Calculations on triclinic Na2In2(HPO4)4·H2O (P-1) with r2SCAN meta-GGA yield a ΔE(VB1–VB2) of 0.06 eV.
Calculations on monoclinic KInSb (C2/m) with r2SCAN+rVV10 yield a ΔE(VB1–VB2) of 0.41 eV.
With r2SCAN+rVV10, we obtain for monoclinic Sr4RhBr5 (C2/m) a ΔE(VB1–VB2) of 0.28 eV.
Calculations on orthorhombic CsK2AgS2 (Pnnm) with r2SCAN+rVV10 yield a ΔE(VB1–VB2) of 0.00 eV.
Calculations on triclinic C4H32N2O20P4Zn (P-1) with r2SCAN+rVV10 yield a ΔE(VB1–VB2) of 0.17 eV.
With r2SCAN+rVV10, we obtain for orthorhombic Rb2ZrS4 (Pbca) a ΔE(VB1–VB2) of 0.00 eV.
With r2SCAN+rVV10, we obtain for orthorhombic K2ZnPo2 (Ibam) a ΔE(VB1–VB2) of 0.00 eV.
With r2SCAN meta-GGA, we obtain for orthorhombic Ca2MgAsP (Cmc21) a ΔE(VB1–VB2) of 0.00 eV.
Calculations on monoclinic LiCa2InO4 (P2/m) with r2SCAN meta-GGA yield a ΔE(VB1–VB2) of 0.00 eV.
With r2SCAN+rVV10, we obtain for tetragonal MgCd4S5 (I-4) a ΔE(VB1–VB2) of 0.00 eV.
Calculations on tetragonal Rb4ICl3 (I4/mmm) with r2SCAN+rVV10 yield a ΔE(VB1–VB2) of 0.00 eV.
Calculations on rhombohedral Bi6GeSe10 (R-3m) with r2SCAN+rVV10 yield a ΔE(VB1–VB2) of 0.03 eV.
With r2SCAN+rVV10, we obtain for orthorhombic Ba2HOBr (Cmme) a ΔE(VB1–VB2) of 0.00 eV.
With r2SCAN+rVV10, we obtain for monoclinic Li2Pb2US6 (C2/m) a ΔE(VB1–VB2) of 0.30 eV.
With r2SCAN meta-GGA, we obtain for trigonal PbYAgF6 (P-31c) a ΔE(VB1–VB2) of 0.00 eV.
With r2SCAN+rVV10, we obtain for rhombohedral CsNaSn2Br6 (R3) a ΔE(VB1–VB2) of 1.88 eV.
Calculations on monoclinic K3BiSc2Se6 (C2/m) with r2SCAN+rVV10 yield a ΔE(VB1–VB2) of 0.15 eV.
With r2SCAN+rVV10, we obtain for orthorhombic RbYMgTe3 (Cmcm) a ΔE(VB1–VB2) of 0.01 eV.
Calculations on SrAg2V4O12 (P4/nbm) with r2SCAN meta-GGA yield a ΔE(VB1–VB2) of 0.00 eV.
Calculations on orthorhombic BaRh2O4 (Pmmn) with r2SCAN meta-GGA yield a ΔE(VB1–VB2) of 0.00 eV.
With r2SCAN meta-GGA, we obtain for RbAgH2 (I-42d) a ΔE(VB1–VB2) of 0.27 eV.
Calculations on monoclinic BaSr(CO3)2 (C2/c) with r2SCAN meta-GGA yield a ΔE(VB1–VB2) of 0.30 eV.
With r2SCAN meta-GGA, we obtain for TlIO3 (R3m) a ΔE(VB1–VB2) of 0.70 eV.
With r2SCAN meta-GGA, we obtain for K3TlSc2O6 (C2/m) a ΔE(VB1–VB2) of 0.00 eV.
With r2SCAN+rVV10, we obtain for orthorhombic SrLaAuTe3 (Pnma) a ΔE(VB1–VB2) of 0.00 eV.
With r2SCAN meta-GGA, we obtain for tetragonal Na2U2SiO8F2 (I41/amd) a ΔE(VB1–VB2) of 0.00 eV.
With r2SCAN+rVV10, we obtain for tetragonal Li2InBr3 (P-4m2) a ΔE(VB1–VB2) of 0.79 eV.
With r2SCAN meta-GGA, we obtain for PbSnWO6 (P-31c) a ΔE(VB1–VB2) of 1.17 eV.
With r2SCAN+rVV10, we obtain for monoclinic RbAlP2S7 (C2) a ΔE(VB1–VB2) of 0.12 eV.
Calculations on SrAlH4I (C2/m) with r2SCAN meta-GGA yield a ΔE(VB1–VB2) of 0.41 eV.
With r2SCAN meta-GGA, we obtain for monoclinic AgBO2 (C2/m) a ΔE(VB1–VB2) of 0.53 eV.
Calculations on orthorhombic PbIBr (Pnma) with r2SCAN+rVV10 yield a ΔE(VB1–VB2) of 0.00 eV.